Simulation summary

Formula	Space group	Theory	Result
Fe2Pd5Pt2	C2/m	DFT-HSE06	computed E_gap 0.00 eV
SrGaSb	Pnma	r2SCAN+rVV10	closest Ga–Ga contact distance 2.67 angstrom; first-neighbor distance r(Ga–Sb) 2.79 angstrom; first-neighbor distance r(Sr–Sb) 3.27 angstrom
thenardite (Na2SO4)	Fddd	DFT-r2SCAN	K/G 1.93; longitudinal elastic wave velocity (v_l) 5.49 km/s; v_t 3.04 km/s; Debye velocity 3.39 km/s; characteristic Debye temperature Θ 435 K; minimum lattice thermal conductivity κ_min 1.2 W/mK
C5H10ErNO8	P2_1	r2SCAN+rVV10	avg. Bader charge (N) -1.18 e; avg. Bader charge (H) 0.20 e; avg. Bader charge (Er) 2.34 e; avg. Bader charge (C) 1.42 e; avg. Bader charge (O) -1.29 e
ScMg2Rh5P2	P4/mbm	DFT-r2SCAN	average volume of scandium atoms by Bader partitioning 10.3 Å3; average volume of magnesium atoms by Bader partitioning 5.7 Å3; average volume of rhodium atoms by Bader partitioning 20.4 Å3; average volume of phosphorus atoms by Bader partitioning 13.5 Å3
InCr2Se4	Fd-3m	DFT-r2SCAN	computed E_gap 0.00 eV
LaRh2GaAs	P4/nmm	DFT-r2SCAN	mean imaginary dielectric constant ε₂ due to interband transitions at wavelengths of 800 to 2500 nm 26
Ba6ZrS8	Fm-3m	r2SCAN+rVV10	average volume of barium atoms by Bader partitioning 28.1 Å3; average volume of zirconium atoms by Bader partitioning 13.1 Å3; average volume of sulfur atoms by Bader partitioning 36.0 Å3